Simulation summary

compound, space group, functional, energy of formation [eV/atom]
ScV3As5, P-62m, GGA-PBEsol, 0.04